Simulation summary

crystal	symmetry	case	functional	remark	result
bare Ge(100), with buckled dimers (p(2×2))	-	band of the Hf-N stretch of N bonded to two C and Hf (mixed with the rock of CH3 bonded to N; symmetric N-C stretch of CH3 bonded to N; one mode per cell) at the reacting site after the step Hf(NMe2)4 → Hf(NMe2)3* + NMe2*, 1.3 nm² cell	r2SCAN+rVV10	not checked against measurements; the product may have lower forms	infrared intensity per cell for polarization perpendicular to the surface 0.6 km/mol
hexagonal La2O3	P-3m1	Ge on La's site next to interstitial O, charge +2, spin 1/2, about C1 symmetry, nucleus: La with 7 O at 2.31 to 2.72 Å, 3.64 Å from the atom with the most spin	DD-PBE0 on HSE06 geometries	the isotropic part lacks core polarization	¹³⁹La isotropic hyperfine coupling constant 12.4 MHz; anisotropic HF constant b of ¹³⁹La (defined by A∥ = a + 2b) 8.53 MHz
ZnTe	F-43m	in shear on (111) along [11-2], other stresses relaxed	HSE06 on r2SCAN geometries	on a coarse k-mesh that may miss the band edges	band gap at the r2SCAN maximum stress 0.00 eV
C on Si's site with added H near the interface of SiO2 on the polar faces of 4H-SiC	-	3.8 Å into the 4H-SiC from interface 2, the C face, (000-1), of 4H-SiC against SiO2	HSE06 hybrid DFT	one site in one model; the passivant doesn't stay bonded at the defect; not checked against measurements	binding energy E_b referenced to an isolated H atom, positive for a bound state, with the defect charge unchanged at 0 1.88 eV; hydrogen binding energy referenced to the isolated atom (ε_F = E_VBM of 4H-SiC, positive if favorable) 3.30 eV; H binding energy E_b (free-atom reference, positive if bound, E_F at 4H-SiC midgap) 1.88 eV
cubic Sc2O3	Ia-3	Mg on Sc's site next to N on O's site, in its lowest form at each charge	r2SCAN meta-GGA	the supercell may bias an open shell's anisotropy; not checked against measurements	biaxial strain coefficient of the defect formation energy ((001) plane, tensile positive), lowest value over all orientations, charge state +2, Fermi energy at the valence-band edge -99 meV/%; max. slope of formation energy vs. (001) biaxial tensile strain across orientational variants of the defect, q = +2, E_F = VBM 0 meV/%; dE_f/dε for uniaxial stress ∥ [110] (ε > 0 in tension, q = +2, E_F = E_VBM, min. over orientations) -46 meV/%; formation energy change per unit tensile strain under [110] uniaxial stress, highest value over orientations, q = +2, E_F at the valence band maximum 43 meV/%
hydroxyl-terminated beta-Ga2O3 (010) surface carrying 5.8 OH/nm² at terminal sites and 5.8 OH/nm² at bridging sites	-	surface O atom (bonded to H and Ga, and to Zr of the adsorbate; accepting an H bond from O; 0.5 Å below the adsorbate-free surface's top heavy atom) beside the adsorbed product of the step O-H* + ZrCp(NMe2)3 → O-Zr(C5H5)(NMe2)2* + HNMe2, surface concentration Γ = 0.73 nm⁻²	r2SCAN on r2SCAN+rVV10 geometries	the product may have lower forms	Bader atomic charge q(O) in the electronic ground state -1.29 e; net Bader charge of the core-ionized oxygen atom, core-hole charge included -0.81 e
amorphous 3:2:1 indium-gallium-zinc oxide	-	O atom (bonded to 1 In, 1 Ga and 1 Zn; 3.30 Å from the defect) at an O vacancy (charge 0; the missing O was bonded to 1 In, 1 Ga and 1 Zn; nearest metals In at 1.8 Å, Ga at 2.5 Å, Zn at 2.6 Å, Zn at 2.7 Å and In at 3.3 Å)	r2SCAN meta-GGA	not checked against measurements; a learned potential made the glass; it may ionize in a larger cell; with the core hole its sign may differ	initial-state O 1s core-level binding energy shift relative to the O average in the defect-free film 0.27 eV; initial-state ΔBE(O 1s) vs. the same atom without the defect -0.02 eV
Mo(110)/w-Al0.67Sc0.33N(0001)/Mo(110) capacitor in short circuit	-	8 cation planes thick, ordered alloy with zigzag chains of the rarer cation, bcc Mo strained to fit the film, abrupt single-domain model, with 1/3 N removed and 1/3 O added for each outermost cation at its top interface, polarized toward the top interface, at the interface that the polarization points toward	r2SCAN+rVV10	not checked against measurements	maximum height of the film's O atoms above its outermost cation plane -0.76 Å